Simulation summary

rhombohedral NaScAg2Cl6 [R3], at 6 GPa by DFT (r2SCAN) (remark: doubtful: two programs disagree under PBEsol) -> hole effective mass m_h* harmonically averaged over directions 4.940 m_e